černýite (SnCdCu2S4), -0.5% uniaxial strain along [110] by AM05 -> cell volume per atom 21.0 Å³ per atom
Cu2Ni3Co5 (space group Amm2) by r²SCAN -> net spin moment 1.10 Bohr magnetons per atom
Zn2NaCsP2 (space group P4mm) by B3PW91 -> computed band gap 1.62 eV
Zn2MgCaSe4 (space group Imm2) by MACE-MPA-0 (machine-learned potential) -> formation energy per atom -1.05 eV per atom
AuAg2Sb4 (space group C2/m) by GGA-PBEsol -> DOS near E_F (about ±0.2 eV) 0.480 states/eV per atom
Rh3Ti (space group Pm-3m), +1.2% biaxial strain in the (110) plane by LDA (remark: doubtful: the k-mesh, or the interpolation on it, may be too coarse) -> DOS near E_F (about ±0.2 eV) 0.987 states/eV per atom
Mn5Co (space group Pmmm) by MEAM (force field) -> cell volume per atom 12.2 Å³ per atom
Mo4FeCr7V2Ta2 (space group I-42m) by r²SCAN (remark: doubtful) -> net spin moment 0.17 Bohr magnetons per atom